compound	space group	system	theory	remark	result
orthorhombic perovskite scandium chromite	-	-	PET-OMat-S+D3(BJ) (machine-learned potential)	not the ground state	volume 10.2 A^3/atom
CaMgS2(001)	Cmcm, orthorhombic	16.4-Å-thick slab	PBEsol+D3(BJ)	-	ionization energy 5.14 eV
FeMoS4W2	P-1, triclinic	-	HSE06 hybrid DFT	-	maximum spin magnetic moment on a single atom 3.518 Bohr magnetons
ordered Hf0.4Zr0.6N(001)	I4/mmm, tetragonal	11.3-Å-thick slab	DFT (PBEsol)	doubtful	work function Φ 2.46 eV